LiOH·H2O in Pm, species: H2O, start: crystal | r2SCAN+D4 | first-step weight loss due to H2O release: 42.9 %